Computed values

| Formula | Method | Remark | Log10 of the forward rate constant in s⁻¹ (200 °C) | Log10 of the forward rate constant in s⁻¹ (300 °C) | Log10 of the forward rate constant in s⁻¹ (400 °C) | Log10 of the backward rate constant in s⁻¹ (300 °C, per site at unit coverages) |
|---|---|---|---|---|---|---|
| splitting of CH3CH(CH3)NCHCHNC(CH3)CH3* into CH3C(CH3)NCHCH* and CH3CH(CH3)N* on the Ni2Al3(10-11) surface with aluminum as the outermost layer | harmonic transition-state theory on rev-vdW-DF2 | this method missed its lab check on barriers | 1.5 | 3.6 | 5.0 | -1.6 |